At the GGA-PBEsol level, Pt5Zn3 in Cmmm shows a density of states within about 0.4 eV of the Fermi level of 0.508 states/eV per atom, a shear modulus (Hill average) of 75.94 GPa, a Young's modulus (Hill average) of 204.6 GPa and a Poisson's ratio (Hill average) of 0.347. According to GGA-PBEsol, a lead atom occupying a tin lattice site (site 2 of 2) in ordered Sn0.5Ge0.5O2 in Pmmm (substituted fraction x = 1/6) has a substitution energy of 3.2 eV. At the GGA-PBEsol level, a (10-10)-oriented surface of Ru2Ir in P-3m1 (film thickness 7.0 Å) shows a work function of 5.2 eV. According to r2SCAN+SOC, a neutral gallium-on-carbon antisite defect in TiMo2GaC2 in P6_3/mmc (supercell size: 48 atoms, reference: pure elements) has a formation energy of 4.4 eV. At the vdW-DF-C09 level, a neutral Ge-on-Ni antisite in LaNiRuGe2 in I-4m2 (25-atom cell, from the pure elements) (remark: doubtful: it includes the strain energy of another functional's geometry) shows a formation energy of 1.3 eV. At the LDA level, a (10-11)-oriented surface of BaSi2 (barium disilicide) in P6/mmm (film thickness 8.7 Å) shows a density of states within about 0.2 eV of the Fermi level of 0.432 states/eV per atom. At the r²SCAN level, an iron atom occupying a molybdenum lattice site in V3W3Mo in P-1 (substituted fraction x = 1/4) shows a substitution energy of 0.8 eV. According to r2SCAN+rVV10, SrPb2I2Br4 in Pm has a hole mass (harmonic mean over directions) of 2.292 m_e, a shear modulus (Hill average) of 6.69 GPa, a Young's modulus (Hill average) of 17.37 GPa, a highest zone-centre vibration of the computed cell of 167.4 cm⁻¹, an energy of mixing from SrPb2Br6 and SrPb2I6 in the R-3m structure of 13.85 meV/atom and a Poisson's ratio (Hill average) of 0.298. At the r2SCAN+SOC level, an atomically thin sheet of ordered WSe0.5Te1.5 in Cm (2 layers thick) (remark: doubtful) shows an ionization energy of 4.2 eV. At the r²SCAN level, the (010) surface of AuGaSe2 in Pna21 (4.3 Å film) shows an electron affinity of 3.9 eV. At the r²SCAN level, an iron atom occupying a nickel lattice site (site 2 of 3) in Hf2PdNi3Al2 in P-4m2 (substituted fraction x = 1/12) shows a density of states within about 0.4 eV of the Fermi level of 0.594 states/eV per atom. At the r²SCAN level, a niobium atom occupying a silicon lattice site in eta-Fe5Si3 (substituted fraction x = 1/12) (remark: doubtful: the cells may differ in a second way, such as a distortion that only some of them made, so their differences needn't come from the stated change) shows a density of states within about 0.4 eV of the Fermi level of 0.568 states/eV per atom, a spin polarisation near the Fermi level of -46.30 %, a net spin moment of the cell of 37.23 μB and a largest spin moment on one atom of 2.854 μB. At the HSE level, a magnesium atom occupying a silver lattice site in Au6Ag2Zn3 in C2/m (substituted fraction x = 1/6) shows a density of states within about 0.4 eV of the Fermi level of 0.224 states/eV per atom. According to HSE, In2Al3PAs4 in Imm2 has a calculated widest gap near the Fermi level of 1.851 eV and a calculated gap between filled and empty levels of 1.851 eV. According to HSE, O substituting for N (site 3 of 4) in Y6ScInN8 in P2/m (1 in 16) has a calculated widest gap near the Fermi level of 1.386 eV and a calculated gap between filled and empty levels of 0.000 eV. At the LDA (VWN) level, a (001)-oriented surface of V3Ru in Cmcm (film thickness 10.4 Å) (remark: doubtful: it includes the strain energy of another functional's geometry) shows a surface energy of 3.3 J/m². At the LDA level, Ca2YGa6 in P6/mmm shows a lowest optical phonon at the zone centre (negative if imaginary) of 38.58 cm⁻¹. At the r2SCAN+rVV10 level, MgSc5CuNi5 in Cm (remark: doubtful: it includes the strain energy of another functional's geometry) shows a formation energy of -0.4 eV per atom. At the r2SCAN+D3(BJ)+SOC level, a gold atom occupying a copper lattice site in CaCu2O3 in Pmmn (substituted fraction x = 1/16) (remark: doubtful: it includes the strain energy of another functional's geometry) shows a substitution energy of 1.5 eV. At the r²SCAN level, Cu3AgSn2S4Se2 in P1 shows an energy of mixing from Ag2SnS2Se and Cu2SnS2Se in the Cmc21 structure of 2.740 meV/atom. At the GW (G₀W₀@r2SCAN) level, rock salt potassium bromide in Fm-3m shows a calculated smallest direct gap of 6.948 eV and a median energy of the optical transitions of 11.87 eV. As measured, it has a band gap of 7.4 eV. According to r²SCAN, Ti2Co3Ir in R-3m has a formation energy of -0.3 eV per atom. According to MVS, a (110)-oriented surface of Zr4CN3 in P4/mmm (film thickness 11.5 Å) has a work function of 2.3 eV. At the vdW-DF-cx level, a (001)-oriented surface of MgY2F8 in C2/m (film thickness 12.9 Å) shows an electron affinity of 1.0 eV. According to LDA, a mercury atom occupying an indium lattice site in delafossite silver indium oxide (substituted fraction x = 1/7) has a largest spin moment on one atom of 0.064 μB. According to r²SCAN, a tungsten atom occupying a hafnium lattice site in Hf6Zr2N in Fm-3m (substituted fraction x = 1/24) has a density of states within about 0.4 eV of the Fermi level of 1.006 states/eV per atom. According to GGA-PBEsol, Mn3Ge in Pm-3m has a lattice constant a of 3.593 Å, a density of 8.504 g/cm³, a mean distance to the nearest neighbour of 2.540 Å and a shortest distance between two atoms of 2.540 Å. At the HSE level, a (11-20)-oriented surface of SrAgBi in R-3m (film thickness 7.5 Å) (remark: doubtful: it includes the strain energy of another functional's geometry) shows a surface energy of 0.6 J/m². At the LDA level, the (10-10) surface of ScZr8 in P6/mmm (14.9 Å film) (remark: doubtful: it includes the strain energy of another functional's geometry) shows a surface energy of 2.1 J/m². According to GGA-PBEsol, MnAg8Cu2 in C2/m has a density of states within about 0.4 eV of the Fermi level of 0.322 states/eV per atom, a spin polarisation near the Fermi level of -14.36 % and a largest spin moment on one atom of 4.058 μB. According to r²SCAN, In7P2As4Sb in P1 has a lattice constant a of 4.320 Å, a lattice constant b of 4.325 Å and a lattice constant c of 24.88 Å. At the TM level, Li4Sr2AsPH2 in Amm2 shows an electron effective mass of 0.83 electron masses.